{"formula": "Cs1 Sb2 Se6", "sg": "No. 227", "case": "on the lattice of CsW2Se6", "xc": "PBE", "density of states within about 0.4 eV of the Fermi level [states/eV per atom]": 0.491}
{"formula": "VW3Ge4Si4", "sg": "Imm2", "case": "at 2.5 GPa", "xc": "PBE", "density of states within about 0.4 eV of the Fermi level [states/eV per atom]": 0.284}
{"formula": "Hf5 N6 Zr1", "sg": "No. 187", "xc": "r2SCAN", "density of states within about 0.4 eV of the Fermi level [states/eV per atom]": 0.232}
{"formula": "ordered W0.5Mo0.5Te2", "sg": "No. 11", "case": "-3.6% uniaxial strain along [010], other dimensions held", "xc": "r2SCAN+D3(BJ)", "density of states within about 0.4 eV of the Fermi level [states/eV per atom]": 0.270, "energy relative to the unstrained cell [meV/atom]": 13.26, "uniaxial stress, positive in tension [GPa]": -4.438}
{"formula": "Mg1 O8 Ti4", "sg": "No. 166", "xc": "GFN1-xTB (tight binding)", "density of states within about 0.4 eV of the Fermi level [states/eV per atom]": 0.723}
{"formula": "ordered Hf0.25Ti0.75Si", "sg": "No. 31", "case": "Pmn21 order with 40% unlike pairs", "xc": "PBEsol", "density of states within about 0.4 eV of the Fermi level [states/eV per atom]": 0.393}
{"formula": "Co3 O6 Pd2 Pt1", "sg": "No. 12", "xc": "PW91", "density of states within about 0.4 eV of the Fermi level [states/eV per atom]": 0.251}
{"formula": "C3 N3 Nb2 Zr4", "sg": "No. 164", "case": "P-3m1 order with 33% unlike pairs", "xc": "PBE", "density of states within about 0.4 eV of the Fermi level [states/eV per atom]": 0.297}
{"formula": "Heusler LiAg2Sn", "xc": "r2SCAN", "remark": "doubtful", "density of states within about 0.4 eV of the Fermi level [states/eV per atom]": 0.228}
{"formula": "ordered W0.5Mo0.5N", "sg": "No. 58", "xc": "PBEsol", "remark": "doubtful: the cells may differ in a second way, such as a distortion that only some of them made, so their differences needn't come from the stated change", "density of states within about 0.4 eV of the Fermi level [states/eV per atom]": 0.445, "energy relative to the Cm order [meV/atom]": 6.147}
{"formula": "C1 Hf4 Mo2 N5", "sg": "No. 164", "xc": "PBE", "density of states within about 0.4 eV of the Fermi level [states/eV per atom]": 0.396}
{"formula": "Hf1 Re1 S2 Se2", "sg": "No. 156", "xc": "r2SCAN", "density of states within about 0.4 eV of the Fermi level [states/eV per atom]": 0.387}
{"formula": "Mo3 S7 Se1 V1", "sg": "No. 8", "case": "at 2 GPa", "xc": "LDA", "remark": "doubtful", "density of states within about 0.4 eV of the Fermi level [states/eV per atom]": 0.252}
{"formula": "Mo1 Nb1 S8 W2", "sg": "No. 44", "xc": "GFN1-xTB (tight binding)", "remark": "doubtful: the average over energy may be far from the value at the Fermi level itself, and can even change the other way", "density of states within about 0.4 eV of the Fermi level [states/eV per atom]": 0.363}
{"formula": "Ge4 Mo1 Ti1", "sg": "No. 13", "xc": "PBE", "density of states within about 0.4 eV of the Fermi level [states/eV per atom]": 0.471}
{"formula": "Hf1 O9 Pb3 Ru1 Zr1", "sg": "No. 156", "xc": "PBEsol", "density of states within about 0.4 eV of the Fermi level [states/eV per atom]": 0.228, "spin polarisation near the Fermi level [%]": -69.06, "largest spin moment on one atom [μB]": 1.364}
{"formula": "Mo2 Se8 Ta1 W1", "sg": "No. 25", "case": "+3.38% shear strain between [100] and [001]", "xc": "PW91", "remark": "doubtful", "density of states within about 0.4 eV of the Fermi level [states/eV per atom]": 0.277}
{"formula": "C3 Ge3 Si4 Sn2", "sg": "No. 8", "case": "-1.2% biaxial strain in the (010) plane", "xc": "PBEsol", "density of states within about 0.4 eV of the Fermi level [states/eV per atom]": 0.132, "energy relative to the unstrained cell [meV/atom]": 3.588, "mean in-plane stress, positive in tension [GPa]": -2.929}
{"formula": "inverse spinel iron(II,III) oxide", "xc": "PBE", "density of states within about 0.4 eV of the Fermi level [states/eV per atom]": 0.468, "spin polarisation near the Fermi level [%]": -77.81, "largest spin moment on one atom [μB]": 3.436, "experiment": "ordered moment 3.82 μB (for Fe, A site, polarized neutron diffraction)"}
{"formula": "B2 Fe5 Si1", "sg": "No. 140", "xc": "PBEsol", "density of states within about 0.4 eV of the Fermi level [states/eV per atom]": 0.913, "spin polarisation near the Fermi level [%]": -40.19, "largest spin moment on one atom [μB]": 1.858}
{"formula": "Br1 N1 Pd2", "sg": "No. 77", "xc": "r2SCAN", "density of states within about 0.4 eV of the Fermi level [states/eV per atom]": 0.566}
{"formula": "Mo1 Re1 S8 W2", "sg": "No. 187", "xc": "LDA", "density of states within about 0.4 eV of the Fermi level [states/eV per atom]": 0.304}
{"formula": "Cu1 In1 O1", "sg": "No. 15", "case": "at 10 GPa", "xc": "r2SCAN", "remark": "doubtful: the average over energy may be far from the value at the Fermi level itself, and can even change the other way", "density of states within about 0.4 eV of the Fermi level [states/eV per atom]": 0.169}
{"formula": "Ag7 Cu5 Sb1 Sn3", "sg": "No. 25", "xc": "LDA", "density of states within about 0.4 eV of the Fermi level [states/eV per atom]": 0.265}